Computed values

## TiNbGaC [P3̄m1, No. 164]
SCAN+rVV10 results
mean atomic volume: 13.9 Å³/atom

## MnIn [P6/mmm, No. 191]
LDA results
remark: doubtful
mean atomic volume: 16.7 Å³/atom

## AlBP₂ [R3m, No. 160], +1% uniaxial strain along [0001]
r²SCAN results
mean atomic volume: 16.1 Å³/atom

## Co₄Ni₅PtCu₂ [I4/mmm, No. 139]
r²SCAN results
mean atomic volume: 11.2 Å³/atom